Simulation summary

β-silicon nitride (P6_3/m), Os atom occupying a Si lattice site, charge -1, spin 1/2, about Cs symmetry, nucleus: N with 3 Si at 1.72 to 1.75 Å, 4.55 Å from the atom with the most spin, mean of 2 alike / hybrid DFT (HSE06) / ¹⁴N Fermi contact hyperfine constant 3.96 MHz / axial part b of the ¹⁴N hyperfine interaction (A∥ = a_iso + 2b) 0.47 MHz / ¹⁴N quadrupole coupling constant e²qQ/h -2.32 MHz / EFG asymmetry (Vxx − Vyy)/Vzz 0.26 / spin density integrated over the atom's Voronoi cell 0.009 electrons / s-projected spin magnetization within the atom's PAW sphere 0.001 electrons